DFT results

formula	space group	system	functional	remark	energy relative to the Pa-3 structure [meV/atom]
rutile stannic oxide	P4_2/mnm, No. 136	-	PBE+D2	doubtful: it includes the strain energy of another functional's geometry	-55.10
PtBi2 (platinum dibismuthide)	P-3m1, No. 164	started as C2/m	PBEsol	doubtful: it includes the strain energy of another functional's geometry	38.61
pyrite-type HAlO2	-	started as P213	PBEsol	-	0.02